Calculated properties

BLYP run on GeSi7 (Cm, #8) finished: volume = 22.1 Å³/atom
BEEF-vdW run on B3Os2 (P63/mmc, #194) finished: calculated band gap = 0.00 eV
r2SCAN+D3(BJ) run on Ag2CdGeS3Te (P1, #1) (remark: doubtful: it includes the strain energy of another functional's geometry) finished: energy of mixing from Ag2CdGeTe4 and Ag2CdGeS4 in the I-4 structure = 19.00 meV/atom
AM05 run on Mg2Sr3 (P4/mbm, #127), Ba_Sr (4-fold site), 1 out of 18 (remark: doubtful: it includes the strain energy of another functional's geometry) finished: substitution energy = 0.05 eV
HISS run on Rh8Ni (I4/mmm), (001) surface, 7.5 Å film finished: work function = 5.36 eV
DFT (PBEsol) run on AgHfMgZr(1 1 0) surface (P4mm, #99), 11.1 Å thin film finished: work function = 3.85 eV
DFT (PBEsol) run on BiMnNbO5 (P1, #1), Pb_Bi, 1 out of 4 finished: net spin moment of the cell = 1 μB, largest spin moment on one atom = 4.087 μB
PBEsol+DMFT run on CoMnS3(0 1 0) surface (P21/m, #11), 8.2 Å thin film finished: largest lasting moment of a d shell in the paramagnet = 2.111 μB, largest instantaneous moment of a d shell = 2.665 μB
HSEsol run on K2O6SnTa (Fm-3m, #225), neutral O_i, 30-atom host supercell (remark: doubtful: the average over energy may be far from the value at the Fermi level itself, and can even change the other way) finished: density of states within about 0.4 eV of the Fermi level = 0.408 states/eV per atom
hybrid DFT (HSE06) run on LaN4NiZr2 (Cmcm, #63), Co_Ni, 1 out of 4 finished: net spin moment of the cell = 5.731 μB, largest spin moment on one atom = 2.214 μB
DFT (PBEsol) run on K2SbSe4Y (P2/m, #10), P_Se (next to 1 Sb and 2 Y), 1 out of 16 finished: substitution energy = 2.34 eV
r2SCAN+SOC run on S7SeSnW3 (P3m1, #156), neutral V_W (site 2 of 3), 36-atom supercell, referenced to the pure elements (remark: doubtful: it includes the strain energy of another functional's geometry) finished: formation energy = 5.17 eV
DFT (PBEsol) run on Y6Mn2Al2PS13 (P1) (remark: not the ground state; doubtful: the moment doesn't fit the electron count, so bands are partly filled on this k-mesh) finished: largest spin moment on one atom = 3.611 μB
hybrid DFT (HSE06) run on Ga2GeMn2 (P-3m1, #164) finished: density of states within about 0.2 eV of the Fermi level = 0.509 states/eV per atom, spin polarisation near the Fermi level = -58.71 %, largest spin moment on one atom = 3.100 μB
DFT (r2SCAN) run on AuGeHf4N2 (P-6m2, #187), neutral V_Au, 32-atom host supercell finished: density of states within about 0.4 eV of the Fermi level = 0.399 states/eV per atom
DFT (r2SCAN) run on ClI3O8Rb4 (Imm2, #44) finished: electron effective mass = 0.54 m_e